Computed values

Within DFT-r2SCAN, NbIn in P2$_{1}$/m is found to have a resistivity × MFP, worst axis of 40.4 ×10⁻¹⁶ Ω m².
YGa$_{2}$Al in Pnma was studied in DFT-r2SCAN, where its N(E$_{F}$) equals 0.18 per eV per atom.
Within r2SCAN+U, Na$_{2}$MnGaF$_{8}$ in Cmmm is found to have a formation energy of -2.9 eV per atom.
Mg$_{2}$HfZrRh$_{4}$ in P4/mmm was studied in DFT-r2SCAN, where its real permittivity ε′ at 633 nm equals -3.8 and its imaginary part of the dielectric function at 633 nm equals 8.2.
rhenium trichloride (ReCl$_{3}$) in R$\bar{3}$m was studied in r2SCAN+rVV10, where its bulk modulus B$_{0}$ equals 16 GPa.
La4Rh3Si in Pmm2 was studied in DFT-r2SCAN, where its elastic tensor component C$_{11}$ equals 103 GPa, its elastic tensor component C$_{12}$ equals 56.3 GPa, its elastic tensor component C$_{13}$ equals 70.8 GPa, its elastic tensor component C$_{22}$ equals 96.1 GPa, its elastic tensor component C$_{23}$ equals 64.7 GPa and its elastic tensor component C$_{33}$ equals 71.9 GPa.
MgRh$_{5}$Ga$_{4}$ in P4/mmm was studied in DFT-r2SCAN, where its Rh 4d contribution to N(E$_{F}$) in states per eV per Rh atom equals 0.24, its Ga 4s contribution to N(E$_{F}$) in states per eV per Ga atom equals 0.027 and its Ga 4p contribution to N(E$_{F}$) in states per eV per Ga atom equals 0.095.
MgScGaS4 in Pnma was studied in DFT-r2SCAN, where its elastic tensor component C$_{11}$ equals 99.6 GPa, its elastic tensor component C$_{12}$ equals 39.2 GPa, its elastic tensor component C$_{13}$ equals 39.8 GPa, its elastic tensor component C$_{22}$ equals 106 GPa, its elastic tensor component C$_{23}$ equals 39.1 GPa and its elastic tensor component C$_{33}$ equals 146 GPa.
CsPd$_{2}$S$_{3}$ in R$\bar{3}$m was studied in r2SCAN+rVV10, where its electron mass m* in the basal (ab) plane equals 0.40 m₀ and its c-axis electron effective mass equals 1.2 m₀.
CdNi$_{2}$TeO$_{6}$ in R3 was studied in r2SCAN+U, where its magnitude of the Ni spin magnetic moment with spin-orbit coupling equals 1.68 μ_B.
Pt2TeS6 in P-31m was studied in r2SCAN+rVV10, where its 5d orbital population per Pt atom (occupied states) equals 8.3, its centroid of the occupied Pt 5d PDOS (E$_{F}$ = 0) equals -5.13 eV, its 5s orbital population per Te atom (occupied states) equals 2.0, its centroid of the occupied Te 5s PDOS (E$_{F}$ = 0) equals -12.12 eV, its 5p orbital population per Te atom (occupied states) equals 3.0 and its 3p orbital population per S atom (occupied states) equals 4.4.
Ba2NiIrSi2 in P-4m2 was studied in r2SCAN+rVV10, where its Ba 5d contribution to N(E$_{F}$) in states per eV per Ba atom equals 0.46, its Ni 3d contribution to N(E$_{F}$) in states per eV per Ni atom equals 0.51, its Ir 5d contribution to N(E$_{F}$) in states per eV per Ir atom equals 0.40 and its Si 3p contribution to N(E$_{F}$) in states per eV per Si atom equals 0.24.
La$_{3}$PdAg in P$\bar{1}$ was studied in DFT-r2SCAN, where its Ag–Ag nearest-neighbor distance equals 2.87 Å, its Pd–Pd nearest-neighbor distance equals 2.93 Å and its nearest-neighbour bond length d(La–Pd) equals 2.96 Å.
CrMnIr$_{6}$ in P4/mmm was studied in DFT-r2SCAN, where its interband part of Im ε(ω) at a photon energy of 3 eV equals 30 and its interband part of Im ε(ω) at a photon energy of 5 eV equals 7.5.
Within DFT-r2SCAN, ScZr2Ni9 in R-3m is found to have a formation energy of -0.4 eV per atom.
AcScO2Se in P4mm was studied in r2SCAN shifted to the HSE06 gap, where its zero-frequency electronic refractive index equals 2.15, its electronic dielectric constant equals 4.60, its index of refraction at 589 nm equals 2.21, its long-wavelength birefringence equals 0.061, its Δn(589 nm) equals 0.082 and its Abbe number equals 24.
LaCoRuO$_{6}$ in P312 was studied in r2SCAN+U, where its real permittivity ε′ at 633 nm equals 6.2 and its imaginary part of the dielectric function at 633 nm equals 8.7.
ScTiCoRu in P4mm was studied in DFT-r2SCAN, where its highest spin moment in any atom-centred sphere equals 1.19 μ_B.
Within DFT-r2SCAN, MgTiPtGa in F$\bar{4}$3m is found to have an unscreened Drude plasma energy of 4.34 eV, a lowest plasmon energy ħω_pl of 14.26 eV, an absorptance averaged over the solar spectrum in the opaque limit of 46 %, a luminous transmittance T$_{lum}$ for a 10 nm thin film of 34 % and a mean imaginary dielectric constant ε₂ due to interband transitions at wavelengths of 800 to 2500 nm of 29.
Ru$_{3}$Rh in P6$_{3}$/mmc was studied in DFT-r2SCAN, where its Ru 4d contribution to N(E$_{F}$) in states per eV per Ru atom equals 0.90 and its Rh 4d contribution to N(E$_{F}$) in states per eV per Rh atom equals 0.55.
Within DFT-r2SCAN, the 237Np Mössbauer spectrum of Rb$_{2}$InNp$_{3}$O$_{12}$ in C2/m is found to have a mean isomer shift δ with respect to NpAl$_{2}$ of -68 mm/s.
C16H16N2O2Pd in P21/c was studied in r2SCAN+rVV10, where its m$_{h}$* along b equals 1.4 m₀ and its m$_{h}$* (4° from c) equals 32 m₀.
Within DFT-HSE06, K$_{2}$Y$_{2}$TeS$_{6}$ in C2/m is found to have a computed E$_{g}$ of 3.1 eV.
silver copper sulfide (AgCuS) in Fddd was studied in DFT-r2SCAN, where its effective mass of electrons equals 0.23 m₀.